Within r²SCAN+rVV10, an O atom (bonded to H and C, and to Zn of the surface; donating an H bond to O) of intact adsorbed hexafluoroacetylacetone (enol) on hydroxylated wurtzite ZnO(0001) surface with 5.6 OH per nm² in bridge sites (coverage 0.92 per nm²) (remark: the slab has an unscreened polarization field; a bond of the surface opens) is found to have an O-H bond distance of 0.99 Å, an O-C bond distance of 1.47 Å, an adsorbate–surface O–Zn bond length of 2.18 Å, a H···O hydrogen-bond length (as donor) of 1.96 Å and a height along the surface normal, measured from the adsorbate-free slab's topmost heavy atom of 0.4 Å.